Computed values

Crystal, Symmetry, Functional, Volume per atom [Å3/atom]
cubic perovskite AlBiO3, Pm-3m, vdW-DF, 11.3